DFT results

With DFT-r2SCAN, we obtain for Hf2BiP in P63/mmc a ρ(300 K) for 8 nm × 8 nm wire from r2SCAN of 76.2 μΩ-cm.

Calculations on CsBaAu4 in P6/mmm with DFT-r2SCAN yield a ρ(300 K) for 8 nm × 8 nm wire from r2SCAN of 32.3 μΩ-cm.

With DFT-r2SCAN, we obtain for BaAcPt2Sb2 in P-3m1, #164 a ρ(300 K) for 8 nm × 8 nm wire from r2SCAN of 35.4 μΩ-cm.

Calculations on C15 ZrMo2 in Fd-3m with DFT-r2SCAN yield a ρ(300 K) for 8 nm × 8 nm wire from r2SCAN of 28.9 μΩ-cm.

Calculations on PtAu in P4/mmm, #123 with DFT-r2SCAN yield a ρ(300 K) for 8 nm × 8 nm wire from r2SCAN of 12.7 μΩ-cm.

With DFT-r2SCAN, we obtain for Ni3Pd3Ge2As in P-62m, #189 a ρ(300 K) for 8 nm × 8 nm wire from r2SCAN of 33.9 μΩ-cm.

With DFT-r2SCAN, we obtain for Sc3Sb2S in P-3m1, #164 a ρ(300 K) for 8 nm × 8 nm wire from r2SCAN of 55.9 μΩ-cm.

With DFT-r2SCAN, we obtain for ScBe2C2 in P-3m1, #164 a ρ(300 K) for 8 nm × 8 nm wire from r2SCAN of 22.2 μΩ-cm.

Calculations on Pd5InSe in P4/mmm with DFT-r2SCAN yield a ρ(300 K) for 8 nm × 8 nm wire from r2SCAN of 43.1 μΩ-cm.

Calculations on K3Cu2S3 in P-62m, #189 with DFT-r2SCAN yield a ρ(300 K) for 8 nm × 8 nm wire from r2SCAN of 61.0 μΩ-cm.

With DFT-r2SCAN, we obtain for beta-NiAl a ρ(300 K) for 8 nm × 8 nm wire from r2SCAN of 15.1 μΩ-cm.

With DFT-r2SCAN, we obtain for ThIrGa in P-62m, #189 a ρ(300 K) for 8 nm × 8 nm wire from r2SCAN of 53.0 μΩ-cm.

Calculations on La2ON in R-3m, #166 with DFT-r2SCAN yield a ρ(300 K) for 8 nm × 8 nm wire from r2SCAN of 36.4 μΩ-cm.

With DFT-r2SCAN, we obtain for LiIrIn2 in Fm-3m, #225 a ρ(300 K) for 8 nm × 8 nm wire from r2SCAN of 22.0 μΩ-cm.

Calculations on TiBeC in P-6m2, #187 with DFT-r2SCAN yield a ρ(300 K) for 8 nm × 8 nm wire from r2SCAN of 65.5 μΩ-cm.

Calculations on Co2BeAl in Fm-3m with DFT-r2SCAN yield a ρ(300 K) for 8 nm × 8 nm wire from r2SCAN of 12.5 μΩ-cm.

Calculations on Sc2InH2 in I4/mmm, #139 with DFT-r2SCAN yield a ρ(300 K) for 8 nm × 8 nm wire from r2SCAN of 26.1 μΩ-cm.

Calculations on ThRu2Ge2 in I4/mmm, #139 with DFT-r2SCAN yield a ρ(300 K) for 8 nm × 8 nm wire from r2SCAN of 21.0 μΩ-cm.

With DFT-r2SCAN, we obtain for Os2Be7Si2B in R3m, #160 a ρ(300 K) for 8 nm × 8 nm wire from r2SCAN of 88.6 μΩ-cm.

With DFT-r2SCAN, we obtain for SrRh2Ga2 in I4/mmm, #139 a ρ(300 K) for 8 nm × 8 nm wire from r2SCAN of 47.3 μΩ-cm.

With DFT-r2SCAN, we obtain for MoBeB in P6_3/mmc, #194 a ρ(300 K) for 8 nm × 8 nm wire from r2SCAN of 16.6 μΩ-cm.

With DFT-r2SCAN, we obtain for Ca2RhPdH6 in Fm-3m, #225 a ρ(300 K) for 8 nm × 8 nm wire from r2SCAN of 11.3 μΩ-cm.

Calculations on La2Al2I in P6_3/mmc, #194 with DFT-r2SCAN yield a ρ(300 K) for 8 nm × 8 nm wire from r2SCAN of 40.3 μΩ-cm.

With DFT-r2SCAN, we obtain for Sc3TlN in Pm-3m a ρ(300 K) for 8 nm × 8 nm wire from r2SCAN of 44.0 μΩ-cm.